Formula; Space group; System; Theory; Remark; Highest-frequency Γ mode without LO–TO splitting [cm^-1]
monoclinic InAu2Sb; Pm; +1.5% uniaxial strain along [010]; PBEsol; without LO-TO splitting; 141
tetragonal Ge2N2S; I4/mmm; -; r2SCAN; "doubtful; without LO-TO splitting"; 686